one Au atom on free-standing pristine monolayer h-BN, at 4% biaxial tension, where it lands by r2SCAN+rVV10 (remark: this method missed its lab check) → d⊥ from the sheet mid-plane 2.35 angstrom
fluorinated m-HfO₂(-111) (18.3 F/nm²) with adsorbed SiH₄, 0.76 intact molecules per nm² by r2SCAN+rVV10 (remark: the surface is metastable, as it has a lower form) → shortest interfacial H-Hf bond, adsorbate H to substrate Hf 2.41 angstrom, largest change in Si-H bond length on adsorption 0.017 angstrom
bond-breaking step RhCl(CO)₂* → Rh(CO)₂* + Cl* on chlorine-precovered rhodium (111), 6.0 Cl nm⁻², supercell area of 1.01 nm² by optB88-vdW//rev-vdW-DF2 (remark: the same calculation in rev-vdW-DF2 missed its lab check on clean surfaces' barriers; an adsorbed state may be short-lived; no saddle, and the path may rise further) → proposed-path barrier height above the adsorbed initial state 2.15 eV
aqueous [ZnF2(H2O)4], octahedral, singlet by ωB97M-V/SMD//B3LYP-D4 with no outer waters → highest occupied molecular orbital (HOMO) energy -10.837 eV, LUMO eigenvalue (state may have diffuse character) 0.611 eV, solvation energy from a continuum solvent model -162.0 kJ mol⁻¹, dipole moment 5.42 D